Q: What does the Boltzmann equation for a metal (r²SCAN, scaled by Ziman's formula, with PBEsol's spin-orbit correction) give for VW7 (space group R-3m)?
A: The phonon-limited resistivity at 77 K by Ziman's formula in r2SCAN, with any correction for spin-orbit coupling is 0.74 μΩ cm.

Task: estimate the HSE06+D3 result for AlSbSe3 (space group Cmc2_1).
Answer: volume 26.1 Å³/atom

Task: estimate the hybrid DFT (HSE06) result for ZrO2 (zirconium oxide) (space group C2/m).
Answer: computed band gap 6.08 eV
Experiment gives ZrO2 (phase not stated) a band gap of 5.8 eV (indirect).

Task: estimate the r²SCAN+rVV10 result for the (112) surface of scheelite-type PbWO4 (space group I41/a).
Answer: surface energy 0.54 J/m2

Task: estimate the r²SCAN+rVV10 result for Hg4In5Te (space group C2/m).
Answer: plasma frequency along a 6.56 eV, plasma frequency along b 6.50 eV, plasma frequency along c 5.40 eV and highest plasma frequency of any direction 6.56 eV

Task: estimate the DFT (r2SCAN) result for orthorhombic perovskite calcium hafnium sulfide.
Answer: bulk modulus 78 GPa

Task: estimate the DFT (r2SCAN) result for ordered Mg0.5Cd0.5Se (space group Pna2_1).
Answer: electronic permittivity by r2SCAN 5.10

Q: What does AMSET without the carriers' screening of phonons (r²SCAN's bands fitted to HSE06's, with spin-orbit coupling) give for Sc2UO6 (space group P4_2/mnm)?
A: The mobility of electrons at 900 K by AMSET is 0.0 cm²/(V s), the peak power factor with electrons at 900 K by AMSET is 0.1 μW/(cm K²), the Seebeck coefficient with 10¹⁹ electrons per cm³ at 900 K by AMSET is -624 μV/K, the peak figure of merit with electrons at 900 K for an assumed lattice is 0.01, the mobility of electrons at 900 K by AMSET along the second-best axis is 0.0 cm²/(V s) and the rate at which polar phonons scatter electrons in the pure crystal at 900 K is 827.0 per ps.

Q: What does r²SCAN0 give for Sr2Sc2(B2O5)(BO3)2 (space group P-1)?
A: The computed least direct gap is 7.69 eV, the density is 3.69 g/cm³ and the energy above competing phases is 4 meV/atom.

Q: What does DFT (r2SCAN) give for Li12ZnNb14O42 (space group P1)?
A: The energy of formation is -2.77 eV/atom.

Task: estimate the DFT-PBEsol result for the (1 0 0) facet of Ag2SiS3 (space group P2_1/c) (remark: perhaps lowered by a distortion).
Answer: surface energy 0.27 J/m2

Q: What does hybrid DFT (HSE06) give for Ca2Nb2O7 (calcium pyroniobate) (space group P-31m)?
A: The computed band gap is 6.16 eV.
As measured, Ca2Nb2O7 (phase not stated) has a band gap of 4.3 eV (powder).

Task: estimate the Ziman's formula (on r²SCAN's electron-phonon coupling, with PBEsol's spin-orbit correction) result for Hf4BN3 (space group Pm-3m).
Answer: rise of the phonon-limited resistivity with temperature at 300 K in r2SCAN, with any correction for spin-orbit coupling 0.424 % per K

Q: What does Boltzmann equation in r²SCAN+rVV10 give for YBi3Te6 (space group R3m)?
A: The share of the lattice thermal conductivity that is tunnelling between modes at 300 K by the Boltzmann equation in r2SCAN is 7.44 %, the mean width of the phonons, as a share of their frequency, at 300 K by the Boltzmann equation in r2SCAN is 1.99 % and the mean lattice thermal conductivity at 300 K by the Boltzmann equation in r2SCAN is 1.45 W/(m K).

Task: estimate the vdW-DF3-opt2 result for Ba4O3 (space group R-3m).
Answer: net moment 0.00 μB/atom

Q: What does Boltzmann equation in r²SCAN+U give for Ni2Ge3O8 (space group C2/m) (remark: without scattering by spins)?
A: The ratio of the best direction's lattice thermal conductivity to the worst's at 300 K by the Boltzmann equation in r2SCAN+U is 1.68, the lattice thermal conductivity in its worst direction at 300 K by the Boltzmann equation in r2SCAN+U is 13.64 W/(m K), the mean lattice thermal conductivity at 300 K by the Boltzmann equation in r2SCAN+U is 18.53 W/(m K) and the mean lattice thermal conductivity in r2SCAN+U at 300 K in grains of 20 nm is 5.08 W/(m K).

Q: What does r²SCAN+U give for Mn2FeTaO6 (space group R3)?
A: The lowest optical vibration at Γ is 141 cm⁻¹.

Task: estimate the DFT (r2SCAN) result for chalcopyrite magnesium silicon arsenide (space group I-42d).
Answer: lattice thermal conductivity along c at 300 K by the Boltzmann equation in r2SCAN 21.35 W/(m K)

Q: What does DFT (r2SCAN) give for PtAlO4 (space group I4_1md)?
A: The net moment is 0.17 μB/atom.

Task: estimate the DFT (r2SCAN) result for ordered Cd0.8Zn0.2Te (space group R3m).
Answer: bulk modulus 41 GPa

Task: estimate the DFT (r2SCAN) result for the (2 1 1) facet of ZrWMo (space group Imma).
Answer: work function 3.92 eV

Q: What does DFT (r2SCAN) give for the (2 1 1) facet of Rh2TaGa (space group Fm-3m)?
A: The work function is 4.26 eV.

Q: What does isotropic Eliashberg theory in r²SCAN give for YSc2S3 (space group P-3m1)?
A: The superconducting temperature by isotropic Eliashberg theory is 6.6 K.

Q: What does r²SCAN+U give for Sr2Fe2O5 (space group Ima2)?
A: The bulk modulus is 128 GPa.

Q: What does DFT (r2SCAN) give for HgWN2 (space group P6_3/mmc)?
A: The density is 13.52 g/cm³, the energy above competing phases is 217 meV/atom, the cohesive energy is 4.64 eV/atom and the states at Fermi level is 0.15 per eV per atom.

Q: What does G0W0 with spin-orbit coupling give for Na2AgP (space group Cmcm)?
A: The computed band gap is 1.37 eV.

Task: estimate the DFT (r2SCAN) result for CrCo2 (space group Cmcm).
Answer: volume 11.1 Å³/atom

Q: What does hybrid DFT (HSE06) give for TlScMo2O8 (space group P-3m1)?
A: The computed least direct gap is 4.84 eV and the computed band gap with spin-orbit coupling is 4.79 eV.

Q: What does r²SCAN+rVV10 give for the (131) surface of Pr3Bi2Te (space group C2/c)?
A: The surface energy is 0.62 J/m2.

Task: estimate the optB86b-vdW result for Y3C (space group Immm).
Answer: density 4.65 g/cm³, energy above competing phases 57 meV/atom and states at Fermi level 1.38 per eV per atom

Q: What does a model fitted to full electron-phonon transport (PBEsol, on bands fitted to HSE06's, with spin-orbit coupling) give for Ag2GeS3 (space group Cc)?
A: The best power factor with electrons, as a mean over directions, by a model fitted to full matrix elements is 6.4 μW/(cm K²).

Q: What does phonons at Γ and the response to a field (r²SCAN+rVV10) give for HgIn2S4 (space group Fd-3m)?
A: The static permittivity, as AMSET was given it is 17.2 and the polar phonon's effective energy is 26 meV.